DFT results

formula & symmetry & method & atomic volume [Å³ per atom] \\
\hline
monoclinic intermetallic La2RuAgIn & P21/m & DFT (r2SCAN) & 26.2 \\
triclinic intermetallic YZrMn17 & P1 & DFT (r2SCAN) & 15.9 \\
LaY2Ni6 & P6/mmm & DFT (r2SCAN) & 17.7 \\
monoclinic Cs2Li2BaI6 (cesium lithium barium iodide) & C2/m & r²SCAN+rVV10 & 47.9 \\
orthorhombic Ce2Pt8P (cerium platinum phosphide) & Amm2 & DFT (r2SCAN) & 18.4 \\
orthorhombic intermetallic Ni2InSn2 & Pmmn & DFT (r2SCAN) & 18.0 \\
triclinic Na2Cu(SeO4)2 & P-1 & r²SCAN+U & 14.3 \\
orthorhombic intermetallic LaCoSn3 & Cmmm & DFT (r2SCAN) & 24.6 \\
AgPSe3F6 & C2/m & r²SCAN+rVV10 & 16.1 \\
monoclinic Li2CoSnO4 (lithium cobalt tin oxide) & C2 & r²SCAN+U & 9.7 \\
orthorhombic CuNiRhS4 (copper nickel rhodium sulfide) & Imma & DFT (r2SCAN) & 16.2 \\
orthorhombic SrCrSn2F8 (strontium chromium tin fluoride) & Pmmm & r²SCAN+U & 15.4 \\
monoclinic C19H10ClNO4 & Cc & r²SCAN+rVV10 & 10.1 \\
UCoSiC & P4/nmm & DFT (r2SCAN) & 13.8 \\
tetragonal intermetallic Y2ScPd2 & P4/mbm & DFT (r2SCAN) & 22.8 \\
tetragonal ScPd9Sb2 (scandium palladium antimonide) & P4/mmm & DFT (r2SCAN) & 16.0 \\
orthorhombic Zr3Mn2Si3 (zirconium manganese silicide) & Cmcm & DFT (r2SCAN) & 16.7 \\
monoclinic Sc2HfTiN4 (scandium hafnium titanium nitride) & P2/m & DFT (r2SCAN) & 10.9 \\
monoclinic Ca3Gd2Sb3O14 & C2/m & DFT (r2SCAN) & 13.2 \\
RbGaPaCl6 & P-31c & r²SCAN+rVV10 & 32.5 \\
monoclinic intermetallic Sr3RhZn3 & C2/m & DFT (r2SCAN) & 27.1 \\
monoclinic Sc3Ta2C4 (scandium tantalum carbide) & C2/m & DFT (r2SCAN) & 13.5 \\
Cs2Ac2PuO6 & C2/m & r²SCAN+U & 23.5 \\
cubic intermetallic Hf3Ga & Pm-3m & DFT (r2SCAN) & 19.8 \\